First-principles data

r²SCAN gives an I dopant on a S site (I_S) (site 1 of 5) in ordered Mg₀.₈Cd₀.₂S in R3m, No. 160 (x_I = 6.67%) (remark: doubtful: the moment doesn't fit the electron count, so bands are partly filled on this k-mesh) a M_tot per cell of 0.556 μ_B and a largest on-site spin moment of 0.040 μ_B.

GGA-PBE gives a Sn dopant on an As site (Sn_As) in InAlAsP in P3m1, No. 156 (substituted fraction x = 1/9) (remark: doubtful) a M_tot per cell of 0.499 μ_B and a largest on-site spin moment of 0.098 μ_B.

GGA-PBE predicts that a neutral Co vacancy in CoAl2O4 in Fd-3m (28-atom cell) has a M_tot per cell of 3.027 μ_B and a largest on-site spin moment of 2.856 μ_B.

GGA-PBEsol gives a neutral Ge vacancy (V_Ge) (site 1 of 2) in SiGe₂N₄ in P2₁/m, No. 11 (simulation box of 28 atoms) (remark: doubtful) a M_tot per cell of 3.998 μ_B.

GGA-PBEsol gives In substituting for Si in Hf2SnSiO8 in I-4m2 (1 in 4) a M_tot per cell of 0.989 μ_B and a largest on-site spin moment of 0.087 μ_B.

GGA-PBEsol gives a Fe dopant on a Co site (Fe_Co) (next to 6 Co, 6 Ge and 1 Si) in ordered CoSi₀.₂₅Ge₀.₇₅ in R3, No. 146 (6.25% Fe doping, in-plane biaxial strain of -1%, (0001) orientation (pseudocubic {111})) a M_tot per cell of 0.951 μ_B and a largest on-site spin moment of 0.571 μ_B.

GGA-PBE gives a Bi dopant on a Ti site (Bi_Ti) in TiGeO₄ in Pnc2, No. 30 (substituted fraction x = 1/4) (remark: doubtful) a M_tot per cell of 0.151 μ_B and a largest on-site spin moment of 0.028 μ_B.

r²SCAN gives a neutral Mg vacancy (V_Mg) (site 1 of 2) in Mg₂CdHgTe₄ in Pm, No. 6 (simulation box of 32 atoms) (remark: doubtful: the moment doesn't fit the electron count, so bands are partly filled on this k-mesh) a M_tot per cell of 1.233 μ_B and a largest on-site spin moment of 0.106 μ_B.

r2SCAN+D4 gives a neutral O vacancy (V_O) in Ba₂OI₂ in Ibam, No. 72 (simulation box of 30 atoms) (remark: doubtful: the moment doesn't fit the electron count, so bands are partly filled on this k-mesh) a M_tot per cell of 0.980 μ_B and a largest on-site spin moment of 0.025 μ_B.

GGA-PBEsol gives a Ge dopant on an Al site (Ge_Al) in AlBNP in P3m1, No. 156 (substituted fraction x = 1/9) (remark: doubtful) a M_tot per cell of 0.113 μ_B and a largest on-site spin moment of 0.013 μ_B.

r²SCAN predicts that a N dopant on a C site (N_C) in ordered Sn₀.₂₅Si₀.₇₅C in P4̄3m, No. 215 (substituted fraction x = 1/16) (remark: doubtful) has a M_tot per cell of 0.105 μ_B and a largest on-site spin moment of 0.004 μ_B.

LAK gives a neutral Si-on-Cr antisite (Si_Cr) in a sheet of chromium silicon telluride (simulation box of 30 atoms) (remark: doubtful: the moment doesn't fit the electron count, so bands are partly filled on this k-mesh) a M_tot per cell of 15.5 μ_B and a largest on-site spin moment of 3.346 μ_B.

WC predicts that an Au dopant on a Be site (Au_Be) in beryllium bromide in P3₁21, No. 152 (substituted fraction x = 1/9) has a M_tot per cell of 1 μ_B and a largest on-site spin moment of 0.304 μ_B.

optB88-vdW+U gives a Sb dopant on a Se site (Sb_Se) in ordered MnS₀.₅Se₀.₅ in R3̄m, No. 166 (substituted fraction x = 1/7) (remark: doubtful) a M_tot per cell of 0.179 μ_B and a largest on-site spin moment of 4.463 μ_B.

GGA-PBE predicts that C substituting for N in γ-Ge3N4 in Fd-3m (1 in 16) (remark: doubtful) has a M_tot per cell of 0.500 μ_B and a largest on-site spin moment of 0.129 μ_B.

GGA-PBE gives V substituting for Hf (site 2 of 2) in Hf3TiN4 in P-1 (under +1.5% of biaxial strain in the (010) plane ({110} on the underlying cubic axes), 1 in 12) (remark: doubtful) a M_tot per cell of 1.136 μ_B and a largest on-site spin moment of 1.206 μ_B.